Calculated properties

formula; system; functional; unit cell dimension a [Å]; unit cell dimension c [Å]; mass density [g/cm³]; mean nearest-neighbour distance [Å]; smallest first-neighbour distance of oxygen [Å]; distance from O to its farthest first-shell neighbor [Å]; lab value
anti-CdCl2-type Cs2O; at 0.5 GPa; DFT-r2SCAN; 4.175; 19.51; 4.768; 2.846; 2.846; 2.846; "Cs2O (C19 (CdCl2 type), R-3m) at ambient pressure: a = 4.28 Å; Cs2O (R-3m) at ambient pressure: density = 4.65 g/cm³"